ZrN in P63/mmc by PBE -> crystal density 6.969 g/cm3, average nearest-neighbor distance 2.327 angstrom, cell length a 3.195 angstrom, c lattice constant 5.673 angstrom, mean Zr-site bond distance (CN = 6) 2.327 angstrom [experiment: ZrN (Fm-3m): density = 7 g/cm³ (ceramic, true specific gravity)]
RuPt in P4/mmm by rSCAN -> electronic density of states near the Fermi level (within about 0.2 eV) 1.322 states/eV per atom, ⟨vF⟩ 4.923 10⁵ m/s